Relaxed structures from a DFT study of CH3CH(CH3)OH adsorbed on Ir(111) precovered with 1.9 (Cp) per nm²

They can include metastable forms and reference structures, such as a clean host or a free molecule. Learned potentials proposed many of the starting structures, and made any amorphous part.

A slab (C18H23Ir150O), relaxed in rev-vdW-DF2 with the first 100 atoms held:
192
Lattice="13.643 0 0 -6.8215 11.8152 0 0 0 30" pbc="T T F"
Ir 1.364 0.788 6
Ir 4.093 0.788 6
Ir 6.821 0.788 6
Ir 9.55 0.788 6
Ir 12.279 0.788 6
Ir 0 3.151 6
Ir 2.729 3.151 6
Ir 5.457 3.151 6
Ir 8.186 3.151 6
Ir 10.914 3.151 6
Ir -1.364 5.514 6
Ir 1.364 5.514 6
Ir 4.093 5.514 6
Ir 6.822 5.514 6
Ir 9.55 5.514 6
Ir -2.729 7.877 6
Ir 0 7.877 6
Ir 2.729 7.877 6
Ir 5.457 7.877 6
Ir 8.186 7.877 6
Ir -4.093 10.24 6
Ir -1.364 10.24 6
Ir 1.364 10.24 6
Ir 4.093 10.24 6
Ir 6.822 10.24 6
Ir 0 0 8.228
Ir 2.729 0 8.228
Ir 5.457 0 8.228
Ir 8.186 0 8.228
Ir 10.914 0 8.228
Ir -1.364 2.363 8.228
Ir 1.364 2.363 8.228
Ir 4.093 2.363 8.228
Ir 6.822 2.363 8.228
Ir 9.55 2.363 8.228
Ir -2.729 4.726 8.228
Ir 0 4.726 8.228
Ir 2.729 4.726 8.228
Ir 5.457 4.726 8.228
Ir 8.186 4.726 8.228
Ir -4.093 7.089 8.228
Ir -1.364 7.089 8.228
Ir 1.364 7.089 8.228
Ir 4.093 7.089 8.228
Ir 6.821 7.089 8.228
Ir -5.457 9.452 8.228
Ir -2.729 9.452 8.228
Ir 0 9.452 8.228
Ir 2.729 9.452 8.228
Ir 5.457 9.452 8.228
Ir 0 1.575 10.456
Ir 2.729 1.575 10.456
Ir 5.457 1.575 10.456
Ir 8.186 1.575 10.456
Ir 10.914 1.575 10.456
Ir -1.364 3.938 10.456
Ir 1.364 3.938 10.456
Ir 4.093 3.938 10.456
Ir 6.822 3.938 10.456
Ir 9.55 3.938 10.456
Ir -2.729 6.301 10.456
Ir 0 6.301 10.456
Ir 2.729 6.301 10.456
Ir 5.457 6.301 10.456
Ir 8.186 6.301 10.456
Ir -4.093 8.665 10.456
Ir -1.364 8.665 10.456
Ir 1.364 8.665 10.456
Ir 4.093 8.665 10.456
Ir 6.821 8.665 10.456
Ir -5.457 11.027 10.456
Ir -2.729 11.027 10.456
Ir 0 11.027 10.456
Ir 2.729 11.027 10.456
Ir 5.457 11.027 10.456
Ir 1.364 0.788 12.684
Ir 4.093 0.788 12.684
Ir 6.821 0.788 12.684
Ir 9.55 0.788 12.684
Ir 12.279 0.788 12.684
Ir 0 3.151 12.684
Ir 2.729 3.151 12.684
Ir 5.457 3.151 12.684
Ir 8.186 3.151 12.684
Ir 10.914 3.151 12.684
Ir -1.364 5.514 12.684
Ir 1.364 5.514 12.684
Ir 4.093 5.514 12.684
Ir 6.822 5.514 12.684
Ir 9.55 5.514 12.684
Ir -2.729 7.877 12.684
Ir 0 7.877 12.684
Ir 2.729 7.877 12.684
Ir 5.457 7.877 12.684
Ir 8.186 7.877 12.684
Ir -4.093 10.24 12.684
Ir -1.364 10.24 12.684
Ir 1.364 10.24 12.684
Ir 4.093 10.24 12.684
Ir 6.822 10.24 12.684
Ir 0 0.008 14.904
Ir 2.729 0.019 14.908
Ir 5.46 0.003 14.889
Ir 8.193 -0.001 14.901
Ir -1.36 2.362 14.902
Ir 1.367 2.364 14.91
Ir 4.081 2.358 14.9
Ir 6.823 2.38 14.907
Ir 9.551 2.376 14.908
Ir 0.019 4.719 14.914
Ir 2.717 4.723 14.91
Ir 5.465 4.714 14.919
Ir 8.187 4.722 14.912
Ir 10.904 4.708 14.912
Ir -1.361 7.088 14.904
Ir 1.369 7.098 14.903
Ir 4.093 7.103 14.908
Ir 6.825 7.083 14.897
Ir 9.547 7.077 14.899
Ir -2.724 9.446 14.905
Ir 0.011 9.435 14.922
Ir 2.731 9.448 14.909
Ir 5.444 9.438 14.916
Ir 8.182 9.453 14.887
Ir 4.092 11.809 14.901
Ir 8.18 1.546 17.046
Ir 4.103 3.949 17.046
Ir 2.726 6.289 17.046
Ir 5.449 6.309 17.049
Ir 5.454 1.549 17.064
Ir -0.024 1.559 17.147
Ir 10.927 1.568 17.067
Ir -1.378 3.947 17.056
Ir -2.706 6.313 17.057
Ir -0.013 6.303 17.069
Ir 8.191 6.33 17.149
Ir -4.103 8.67 17.077
Ir -1.382 8.674 17.111
Ir 6.841 8.664 17.071
Ir -5.451 10.988 17.054
Ir -2.722 11.028 17.068
Ir 5.483 11.037 17.06
Ir -0.028 11.053 17.051
Ir 2.732 11.06 17.14
Ir 2.744 1.548 17.278
Ir 6.79 3.932 17.271
Ir 9.578 3.93 17.274
Ir 1.352 3.962 17.279
Ir 1.346 8.662 17.258
Ir 4.122 8.662 17.278
C 0.482 1.852 19.195
C 8.19 5.731 19.196
C 2.739 10.478 19.188
C 1.86 1.274 19.274
C 2.83 2.335 19.318
C 0.684 3.333 19.274
C 8.92 3.445 19.308
C 7.43 3.454 19.307
C 2.092 3.629 19.317
C 6.999 4.827 19.271
C 9.368 4.811 19.274
H -1.543 7.417 19.324
C 1.975 8.209 19.311
C 3.465 8.196 19.318
C 1.547 9.579 19.261
C 3.918 9.56 19.274
O -1.42 8.366 19.568
H -3.466 8.754 19.623
H 0.585 9.919 19.646
H 2.036 0.273 19.669
H 6.855 2.638 19.745
H 9.488 2.622 19.744
H -0.086 3.992 19.678
H 10.327 5.137 19.678
H 6.046 5.173 19.675
H 4.877 9.893 19.676
H -0.29 1.41 19.836
H 3.823 2.241 19.759
H 2.518 4.531 19.76
H 8.192 6.618 19.841
H 1.387 7.404 19.754
H 4.031 7.375 19.76
H -2.191 10.87 19.786
H 2.743 11.369 19.828
C -2.591 8.811 20.311
C -2.347 10.257 20.691
H -2.966 6.856 21.187
H -3.215 10.656 21.236
H -1.457 10.345 21.335
C -2.811 7.899 21.506
H -3.705 8.214 22.064
H -1.945 7.931 22.185

A slab (C18H23Ir150O), relaxed in rev-vdW-DF2 with the first 100 atoms held:
192
Lattice="13.643 0 0 -6.8215 11.8152 0 0 0 30" pbc="T T F"
Ir 1.364 0.788 6
Ir 4.093 0.788 6
Ir 6.821 0.788 6
Ir 9.55 0.788 6
Ir 12.279 0.788 6
Ir 0 3.151 6
Ir 2.729 3.151 6
Ir 5.457 3.151 6
Ir 8.186 3.151 6
Ir 10.914 3.151 6
Ir -1.364 5.514 6
Ir 1.364 5.514 6
Ir 4.093 5.514 6
Ir 6.822 5.514 6
Ir 9.55 5.514 6
Ir -2.729 7.877 6
Ir 0 7.877 6
Ir 2.729 7.877 6
Ir 5.457 7.877 6
Ir 8.186 7.877 6
Ir -4.093 10.24 6
Ir -1.364 10.24 6
Ir 1.364 10.24 6
Ir 4.093 10.24 6
Ir 6.822 10.24 6
Ir 0 0 8.228
Ir 2.729 0 8.228
Ir 5.457 0 8.228
Ir 8.186 0 8.228
Ir 10.914 0 8.228
Ir -1.364 2.363 8.228
Ir 1.364 2.363 8.228
Ir 4.093 2.363 8.228
Ir 6.822 2.363 8.228
Ir 9.55 2.363 8.228
Ir -2.729 4.726 8.228
Ir 0 4.726 8.228
Ir 2.729 4.726 8.228
Ir 5.457 4.726 8.228
Ir 8.186 4.726 8.228
Ir -4.093 7.089 8.228
Ir -1.364 7.089 8.228
Ir 1.364 7.089 8.228
Ir 4.093 7.089 8.228
Ir 6.821 7.089 8.228
Ir -5.457 9.452 8.228
Ir -2.729 9.452 8.228
Ir 0 9.452 8.228
Ir 2.729 9.452 8.228
Ir 5.457 9.452 8.228
Ir 0 1.575 10.456
Ir 2.729 1.575 10.456
Ir 5.457 1.575 10.456
Ir 8.186 1.575 10.456
Ir 10.914 1.575 10.456
Ir -1.364 3.938 10.456
Ir 1.364 3.938 10.456
Ir 4.093 3.938 10.456
Ir 6.822 3.938 10.456
Ir 9.55 3.938 10.456
Ir -2.729 6.301 10.456
Ir 0 6.301 10.456
Ir 2.729 6.301 10.456
Ir 5.457 6.301 10.456
Ir 8.186 6.301 10.456
Ir -4.093 8.665 10.456
Ir -1.364 8.665 10.456
Ir 1.364 8.665 10.456
Ir 4.093 8.665 10.456
Ir 6.821 8.665 10.456
Ir -5.457 11.027 10.456
Ir -2.729 11.027 10.456
Ir 0 11.027 10.456
Ir 2.729 11.027 10.456
Ir 5.457 11.027 10.456
Ir 1.364 0.788 12.684
Ir 4.093 0.788 12.684
Ir 6.821 0.788 12.684
Ir 9.55 0.788 12.684
Ir 12.279 0.788 12.684
Ir 0 3.151 12.684
Ir 2.729 3.151 12.684
Ir 5.457 3.151 12.684
Ir 8.186 3.151 12.684
Ir 10.914 3.151 12.684
Ir -1.364 5.514 12.684
Ir 1.364 5.514 12.684
Ir 4.093 5.514 12.684
Ir 6.822 5.514 12.684
Ir 9.55 5.514 12.684
Ir -2.729 7.877 12.684
Ir 0 7.877 12.684
Ir 2.729 7.877 12.684
Ir 5.457 7.877 12.684
Ir 8.186 7.877 12.684
Ir -4.093 10.24 12.684
Ir -1.364 10.24 12.684
Ir 1.364 10.24 12.684
Ir 4.093 10.24 12.684
Ir 6.822 10.24 12.684
Ir 2.729 0.002 14.901
Ir 8.191 0.011 14.904
Ir 10.912 0.017 14.907
Ir 13.638 0.001 14.884
Ir 1.363 2.368 14.904
Ir 4.086 2.366 14.913
Ir 6.837 2.353 14.909
Ir 9.55 2.36 14.914
Ir 12.26 2.359 14.908
Ir -0.004 4.739 14.899
Ir 2.728 4.746 14.903
Ir 5.459 4.741 14.904
Ir 8.195 4.723 14.897
Ir 10.906 4.731 14.931
Ir -4.074 7.076 14.909
Ir -1.368 7.088 14.915
Ir 1.365 7.074 14.93
Ir 4.093 7.085 14.913
Ir 6.811 7.074 14.917
Ir -2.71 9.434 14.902
Ir -0.01 9.442 14.914
Ir 2.73 9.447 14.905
Ir 5.446 9.444 14.901
Ir 8.187 9.444 14.892
Ir -1.356 11.808 14.881
Ir -1.326 3.914 17.042
Ir 4.093 3.911 17.044
Ir 6.809 3.943 17.046
Ir -4.122 8.691 17.044
Ir 1.367 8.703 17.04
Ir 2.729 11.002 17.045
Ir 0.008 1.56 17.072
Ir 2.736 1.579 17.119
Ir 5.447 1.565 17.063
Ir 1.355 3.928 17.065
Ir 9.529 3.944 17.145
Ir 0.002 6.283 17.144
Ir 8.184 6.293 17.064
Ir 4.099 8.698 17.15
Ir 6.855 8.692 17.057
Ir -5.468 11.022 17.075
Ir -2.728 11.043 17.062
Ir -0.024 11.038 17.073
Ir 5.485 11.027 17.07
Ir 8.146 1.562 17.281
Ir 10.944 1.561 17.279
Ir -2.751 6.297 17.276
Ir 2.721 6.293 17.264
Ir 5.498 6.299 17.276
Ir -1.365 8.705 17.284
C 9.538 3.353 19.196
C -0.499 6.603 19.194
C 4.121 8.092 19.194
C 8.797 1.072 19.313
C 10.287 1.073 19.31
C 8.355 2.44 19.278
C 10.727 2.442 19.274
C 3.371 5.813 19.308
C 4.86 5.812 19.313
C -1.876 6.029 19.27
C -2.848 7.089 19.313
C 2.935 7.183 19.266
C 5.304 7.18 19.273
C -0.7 8.085 19.276
C -2.108 8.382 19.316
H 1.641 1.041 19.358
O 2.507 1.496 19.488
H -3.07 11.645 19.532
H 8.225 0.251 19.747
H 10.862 0.256 19.747
H 7.402 2.779 19.688
H 11.684 2.768 19.686
H -2.045 5.035 19.683
H 2.797 4.991 19.741
H 5.43 4.99 19.75
H 1.989 7.528 19.679
H 6.26 7.521 19.674
H 0.06 8.753 19.687
H 5.053 1.911 19.802
H 0.259 6.15 19.847
H -3.843 6.999 19.751
H 4.12 8.976 19.843
H -2.536 9.282 19.758
H 9.525 4.235 19.85
C 3.394 0.612 20.239
C 4.57 1.455 20.684
H -5.034 11.172 20.976
H 5.313 0.827 21.198
H 4.243 2.256 21.365
C -4.202 11.778 21.371
H -3.542 11.11 21.945
H 2.213 0.722 22.056

A slab (C18H23Ir150O), relaxed in rev-vdW-DF2 with the first 100 atoms held:
192
Lattice="13.643 0 0 -6.8215 11.8152 0 0 0 30" pbc="T T F"
Ir 1.364 0.788 6
Ir 4.093 0.788 6
Ir 6.821 0.788 6
Ir 9.55 0.788 6
Ir 12.279 0.788 6
Ir 0 3.151 6
Ir 2.729 3.151 6
Ir 5.457 3.151 6
Ir 8.186 3.151 6
Ir 10.914 3.151 6
Ir -1.364 5.514 6
Ir 1.364 5.514 6
Ir 4.093 5.514 6
Ir 6.822 5.514 6
Ir 9.55 5.514 6
Ir -2.729 7.877 6
Ir 0 7.877 6
Ir 2.729 7.877 6
Ir 5.457 7.877 6
Ir 8.186 7.877 6
Ir -4.093 10.24 6
Ir -1.364 10.24 6
Ir 1.364 10.24 6
Ir 4.093 10.24 6
Ir 6.822 10.24 6
Ir 0 0 8.228
Ir 2.729 0 8.228
Ir 5.457 0 8.228
Ir 8.186 0 8.228
Ir 10.914 0 8.228
Ir -1.364 2.363 8.228
Ir 1.364 2.363 8.228
Ir 4.093 2.363 8.228
Ir 6.822 2.363 8.228
Ir 9.55 2.363 8.228
Ir -2.729 4.726 8.228
Ir 0 4.726 8.228
Ir 2.729 4.726 8.228
Ir 5.457 4.726 8.228
Ir 8.186 4.726 8.228
Ir -4.093 7.089 8.228
Ir -1.364 7.089 8.228
Ir 1.364 7.089 8.228
Ir 4.093 7.089 8.228
Ir 6.821 7.089 8.228
Ir -5.457 9.452 8.228
Ir -2.729 9.452 8.228
Ir 0 9.452 8.228
Ir 2.729 9.452 8.228
Ir 5.457 9.452 8.228
Ir 0 1.575 10.456
Ir 2.729 1.575 10.456
Ir 5.457 1.575 10.456
Ir 8.186 1.575 10.456
Ir 10.914 1.575 10.456
Ir -1.364 3.938 10.456
Ir 1.364 3.938 10.456
Ir 4.093 3.938 10.456
Ir 6.822 3.938 10.456
Ir 9.55 3.938 10.456
Ir -2.729 6.301 10.456
Ir 0 6.301 10.456
Ir 2.729 6.301 10.456
Ir 5.457 6.301 10.456
Ir 8.186 6.301 10.456
Ir -4.093 8.665 10.456
Ir -1.364 8.665 10.456
Ir 1.364 8.665 10.456
Ir 4.093 8.665 10.456
Ir 6.821 8.665 10.456
Ir -5.457 11.027 10.456
Ir -2.729 11.027 10.456
Ir 0 11.027 10.456
Ir 2.729 11.027 10.456
Ir 5.457 11.027 10.456
Ir 1.364 0.788 12.684
Ir 4.093 0.788 12.684
Ir 6.821 0.788 12.684
Ir 9.55 0.788 12.684
Ir 12.279 0.788 12.684
Ir 0 3.151 12.684
Ir 2.729 3.151 12.684
Ir 5.457 3.151 12.684
Ir 8.186 3.151 12.684
Ir 10.914 3.151 12.684
Ir -1.364 5.514 12.684
Ir 1.364 5.514 12.684
Ir 4.093 5.514 12.684
Ir 6.822 5.514 12.684
Ir 9.55 5.514 12.684
Ir -2.729 7.877 12.684
Ir 0 7.877 12.684
Ir 2.729 7.877 12.684
Ir 5.457 7.877 12.684
Ir 8.186 7.877 12.684
Ir -4.093 10.24 12.684
Ir -1.364 10.24 12.684
Ir 1.364 10.24 12.684
Ir 4.093 10.24 12.684
Ir 6.822 10.24 12.684
Ir 5.456 0.011 14.909
Ir 8.185 0.011 14.9
Ir 4.107 2.349 14.918
Ir -1.364 2.363 14.893
Ir 1.368 2.363 14.892
Ir 6.821 2.36 14.913
Ir 9.534 2.352 14.908
Ir -2.73 4.728 14.891
Ir 0 4.745 14.911
Ir 2.729 4.735 14.903
Ir 5.461 4.722 14.902
Ir 8.179 4.722 14.905
Ir -4.088 7.108 14.918
Ir -1.353 7.083 14.902
Ir 1.362 7.092 14.913
Ir 4.089 7.087 14.903
Ir 6.825 7.094 14.902
Ir -2.74 9.446 14.911
Ir 0.011 9.447 14.91
Ir 2.711 9.447 14.918
Ir 5.463 9.448 14.905
Ir -5.453 9.452 14.913
Ir -6.802 11.806 14.91
Ir -4.1 11.807 14.9
Ir 4.093 11.812 14.891
Ir -1.377 8.671 17.041
Ir -2.718 11.034 17.045
Ir -0.002 11.014 17.042
Ir -0.005 1.591 17.077
Ir 2.708 1.591 17.07
Ir 10.927 1.573 17.075
Ir -1.377 3.926 17.082
Ir 1.36 3.905 17.054
Ir 4.069 3.949 17.055
Ir 6.82 3.968 17.147
Ir 9.584 3.95 17.055
Ir -2.731 6.278 17.067
Ir 2.757 6.286 17.148
Ir 5.457 6.3 17.072
Ir 8.191 6.275 17.061
Ir 6.793 8.649 17.147
Ir 4.114 8.68 17.057
Ir 2.752 11.042 17.07
Ir 5.432 11.048 17.054
Ir 5.43 1.572 17.277
Ir 8.217 1.575 17.269
Ir -0.017 6.276 17.273
Ir -4.079 8.641 17.276
Ir 1.373 8.693 17.274
Ir -5.472 11.056 17.269
C 6.823 3.378 19.195
C 2.248 6.59 19.192
C 7.303 8.94 19.196
C 6.096 1.095 19.317
C 7.586 1.106 19.316
C 5.643 2.46 19.276
C 8.015 2.477 19.272
C 0.872 6.008 19.273
C -0.101 7.066 19.316
C 2.044 8.07 19.272
C 0.636 8.362 19.314
C 8.684 8.373 19.276
C -4 9.444 19.316
C 7.486 10.422 19.279
C -4.753 10.729 19.316
H 12.024 1.26 19.552
H 4.687 2.794 19.683
H 8.972 2.82 19.667
H 0.698 5.009 19.673
H 8.871 7.375 19.678
H 2.812 8.732 19.677
H 6.711 11.076 19.687
H 5.53 0.275 19.76
H 8.174 0.3 19.757
H 6.818 4.269 19.834
H 3.023 6.149 19.831
H -1.092 6.966 19.76
H 6.53 8.49 19.831
H 0.21 9.262 19.76
H -3.006 9.362 19.76
H -4.339 11.639 19.755
H 0.668 2.397 19.934
H -1.602 3.72 19.891
O 11.999 1.037 20.512
C 0.464 2.179 20.998
C -1.731 3.443 20.954
H 0.936 1.217 21.248
C -1.041 2.114 21.248
H 10.832 3.373 21.157
H 0.935 2.965 21.61
H -1.313 4.253 21.574
H 12.426 1.845 22.304

A slab (C18H23Ir150O), relaxed in rev-vdW-DF2 with the first 100 atoms held:
192
Lattice="13.643 0 0 -6.8215 11.8152 0 0 0 30" pbc="T T F"
Ir 1.364 0.788 6
Ir 4.093 0.788 6
Ir 6.821 0.788 6
Ir 9.55 0.788 6
Ir 12.279 0.788 6
Ir 0 3.151 6
Ir 2.729 3.151 6
Ir 5.457 3.151 6
Ir 8.186 3.151 6
Ir 10.914 3.151 6
Ir -1.364 5.514 6
Ir 1.364 5.514 6
Ir 4.093 5.514 6
Ir 6.822 5.514 6
Ir 9.55 5.514 6
Ir -2.729 7.877 6
Ir 0 7.877 6
Ir 2.729 7.877 6
Ir 5.457 7.877 6
Ir 8.186 7.877 6
Ir -4.093 10.24 6
Ir -1.364 10.24 6
Ir 1.364 10.24 6
Ir 4.093 10.24 6
Ir 6.822 10.24 6
Ir 0 0 8.228
Ir 2.729 0 8.228
Ir 5.457 0 8.228
Ir 8.186 0 8.228
Ir 10.914 0 8.228
Ir -1.364 2.363 8.228
Ir 1.364 2.363 8.228
Ir 4.093 2.363 8.228
Ir 6.822 2.363 8.228
Ir 9.55 2.363 8.228
Ir -2.729 4.726 8.228
Ir 0 4.726 8.228
Ir 2.729 4.726 8.228
Ir 5.457 4.726 8.228
Ir 8.186 4.726 8.228
Ir -4.093 7.089 8.228
Ir -1.364 7.089 8.228
Ir 1.364 7.089 8.228
Ir 4.093 7.089 8.228
Ir 6.821 7.089 8.228
Ir -5.457 9.452 8.228
Ir -2.729 9.452 8.228
Ir 0 9.452 8.228
Ir 2.729 9.452 8.228
Ir 5.457 9.452 8.228
Ir 0 1.575 10.456
Ir 2.729 1.575 10.456
Ir 5.457 1.575 10.456
Ir 8.186 1.575 10.456
Ir 10.914 1.575 10.456
Ir -1.364 3.938 10.456
Ir 1.364 3.938 10.456
Ir 4.093 3.938 10.456
Ir 6.822 3.938 10.456
Ir 9.55 3.938 10.456
Ir -2.729 6.301 10.456
Ir 0 6.301 10.456
Ir 2.729 6.301 10.456
Ir 5.457 6.301 10.456
Ir 8.186 6.301 10.456
Ir -4.093 8.665 10.456
Ir -1.364 8.665 10.456
Ir 1.364 8.665 10.456
Ir 4.093 8.665 10.456
Ir 6.821 8.665 10.456
Ir -5.457 11.027 10.456
Ir -2.729 11.027 10.456
Ir 0 11.027 10.456
Ir 2.729 11.027 10.456
Ir 5.457 11.027 10.456
Ir 1.364 0.788 12.684
Ir 4.093 0.788 12.684
Ir 6.821 0.788 12.684
Ir 9.55 0.788 12.684
Ir 12.279 0.788 12.684
Ir 0 3.151 12.684
Ir 2.729 3.151 12.684
Ir 5.457 3.151 12.684
Ir 8.186 3.151 12.684
Ir 10.914 3.151 12.684
Ir -1.364 5.514 12.684
Ir 1.364 5.514 12.684
Ir 4.093 5.514 12.684
Ir 6.822 5.514 12.684
Ir 9.55 5.514 12.684
Ir -2.729 7.877 12.684
Ir 0 7.877 12.684
Ir 2.729 7.877 12.684
Ir 5.457 7.877 12.684
Ir 8.186 7.877 12.684
Ir -4.093 10.24 12.684
Ir -1.364 10.24 12.684
Ir 1.364 10.24 12.684
Ir 4.093 10.24 12.684
Ir 6.822 10.24 12.684
Ir 2.723 0.013 14.897
Ir 5.46 0.013 14.895
Ir 8.194 0.017 14.913
Ir 13.635 0.007 14.932
Ir -1.346 2.35 14.912
Ir 1.362 2.363 14.914
Ir 4.091 2.359 14.916
Ir 6.824 2.365 14.912
Ir 9.538 2.353 14.911
Ir 0.019 4.71 14.9
Ir 2.719 4.717 14.913
Ir 5.469 4.724 14.919
Ir 8.167 4.715 14.906
Ir 10.915 4.717 14.893
Ir -1.362 7.092 14.9
Ir 1.371 7.084 14.884
Ir 4.096 7.101 14.905
Ir 6.819 7.106 14.906
Ir 9.547 7.089 14.884
Ir 2.743 9.441 14.913
Ir 8.168 9.448 14.91
Ir -2.726 9.456 14.905
Ir -0.005 9.454 14.91
Ir 5.458 9.45 14.912
Ir 4.102 11.813 14.899
Ir -1.395 3.962 17.043
Ir 4.093 3.979 17.039
Ir 9.585 3.966 17.049
Ir 5.456 6.29 17.047
Ir -5.418 11.008 17.041
Ir 2.742 1.561 17.145
Ir 5.449 1.558 17.139
Ir 10.913 1.566 17.062
Ir -2.734 6.293 17.074
Ir -0.001 6.319 17.066
Ir 2.699 6.318 17.071
Ir 8.216 6.315 17.064
Ir -4.086 8.653 17.067
Ir -1.368 8.677 17.122
Ir 1.349 8.65 17.068
Ir -2.728 11.03 17.065
Ir 0.001 11.002 17.053
Ir 2.712 11.033 17.052
Ir 5.438 11.036 17.145
Ir -0.018 1.574 17.277
Ir 8.21 1.554 17.277
Ir 1.369 3.981 17.278
Ir 6.817 3.97 17.272
Ir 4.053 8.655 17.28
Ir 6.851 8.654 17.286
C 2.246 1.88 19.191
C 5.944 1.858 19.191
C 5.443 10.448 19.197
C 0.865 1.31 19.27
C 7.323 1.282 19.275
C 8.291 2.344 19.313
C -0.101 2.375 19.314
C 6.144 3.34 19.269
C 2.05 3.362 19.271
C 7.552 3.638 19.308
C 0.644 3.665 19.314
C 4.701 8.167 19.315
C 6.191 8.168 19.316
C 4.259 9.535 19.277
C 6.632 9.537 19.278
H -1.348 7.451 19.351
O -1.378 8.428 19.484
H -3.449 8.652 19.516
H 0.692 0.319 19.686
H 7.498 0.282 19.676
H 2.818 4.022 19.678
H 5.379 4 19.681
H 7.98 4.539 19.748
H 4.126 7.349 19.749
H 3.303 9.873 19.68
H 7.587 9.866 19.693
H -2.347 10.845 19.744
H 3.006 1.433 19.844
H 5.18 1.416 19.842
H -1.095 2.29 19.757
H 9.285 2.257 19.754
H 0.224 4.57 19.753
H 6.764 7.352 19.759
H 5.429 11.33 19.85
C -2.593 8.759 20.222
C -2.467 10.209 20.639
H -2.855 6.753 20.996
H -3.376 10.529 21.172
H -1.596 10.353 21.297
C -2.762 7.784 21.373
H -3.677 8.021 21.936
H -1.905 7.837 22.062
